First-principles data

[DFT (r2SCAN)] Ho-Pd-Ga compound HoPdGa (#62), (101) surface plane, top layer HoPd, then Ho: WF = 3.33 eV
[DFT (r2SCAN)] HfZrCN (10-11) surface (#160), top layer N, then Hf: WF = 4.48 eV
[DFT (r2SCAN)] Ti-W compound TiW (#38), (001) surface plane, top layer 3 W, then Ti: WF = 4.66 eV
[DFT (r2SCAN)] Mn-Fe-Ga compound Mn3Fe3Ga2 (#47), (001) surface plane, top layer MnFe, then MnGa: WF = 4.27 eV
[DFT (r2SCAN)] C14 HfFe2 (P63/mmc), (10-11) surface, ending in HfFe over Fe: WF = 3.92 eV
[DFT (r2SCAN)] Y6In2O (yttrium indium oxide) (#225), (110) surface plane, top layer half a layer of Y, then Y2In2O: WF = 3.23 eV
[DFT (r2SCAN)] La-Al compound La16Al13 (#189), (10-10) surface plane, top layer Al, then 2 La: WF = 3.25 eV
[DFT (r2SCAN)] T′-La2PdO4 (I4/mmm), (101) surface, ending in half a plane of PdO over O: WF = 4.76 eV
[DFT (r2SCAN)] Heusler Ni2ZnGe (100) surface, top layer half a layer of Ni, then ZnGe: WF = 4.55 eV
[DFT (r2SCAN)] Pt-Cu-In compound PtCuIn4 (#123), (100) surface plane, top layer PtIn2, then CuIn2: WF = 4.43 eV
[DFT (r2SCAN)] V-W compound V5W3 (#65), (010) surface plane, top layer V2W2, then V3W: WF = 4.94 eV
[DFT (r2SCAN)] Fe3AlSi2 (iron aluminum silicide) (#123), (001) surface plane, top layer Al, then Fe: WF = 3.58 eV
[DFT (r2SCAN)] Sr2Ti2As2OF2 (101) surface (#139), top layer As, then Ti: WF = 4.37 eV
[r2SCAN+rVV10] CrSn3Se6 (chromium tin selenide) (#146), (01-12) surface plane, top layer half a layer of Se, then Se and Sn: WF = 4.85 eV
[DFT (r2SCAN)] Ba-Sr-Au compound Ba4SrAu3 (#9), (132) surface plane, top layer Ba4SrAu3, then Ba4SrAu3: WF = 2.50 eV
[DFT (r2SCAN)] Zr3Al2O (zirconium aluminum oxide) (#213), (111) surface plane, top layer Al, then Zr3O: WF = 3.68 eV
[DFT (r2SCAN)] Y-Pd-Ga compound YPdGa2 (#63), (110) surface plane, top layer Y, then Pd: WF = 2.93 eV
[DFT (r2SCAN)] Ti3NbAl2C2 (P3m1), (0001) surface, ending in Al over Ti, C and Nb: WF = 4.16 eV
[DFT (r2SCAN)] ThGeSe (101) surface (#139), top layer Ge, then Se: WF = 4.83 eV
[DFT (r2SCAN)] ScPdGe (P-62m), (10-10) surface, ending in ScPdGe over Pd: WF = 4.08 eV
[DFT (r2SCAN)] Li-Rh-Al compound Li2RhAl (#216), (100) surface plane, top layer LiAl, then LiRh: WF = 3.25 eV
[DFT (r2SCAN)] Ni2FeO4 (nickel iron oxide) (#227), (111) surface plane, top layer Fe, then 3 O: WF = 5.23 eV
[DFT (r2SCAN)] CuMnHfSe4 (copper manganese hafnium selenide) (#74), (110) surface plane, top layer MnHfSe3.5 (out of MnHfSe4), then Cu: WF = 5.24 eV
[DFT (r2SCAN)] Y-Co-Al compound YCoAl2 (#63), (001) surface plane, top layer Al, then YCo: WF = 4.05 eV